Computed values

Formula & Space group & System & Functional & Remark & Isotropic ¹⁷⁷Hf hyperfine coupling a [MHz] & Axial ¹⁷⁷Hf hyperfine coupling b (A∥ = a + 2b) [MHz] \\
\hline
monoclinic HfO$_{2}$ & P2$_{1}$/c & defect pair of substitutional carbon on the oxygen site and substitutional zirconium on the hafnium site (CO–ZrHf), charge +1, spin 1/2, on the O site with 3 Hf at a mean 2.08 Å, about C1 symmetry, nucleus: Hf with 6 O at 2.07 to 2.25 Å and 1 C at 2.21 Å, 2.21 Å from the atom with the most spin & hybrid DFT (HSE06) & the isotropic part lacks core polarization & -13.2 & 1.65 \\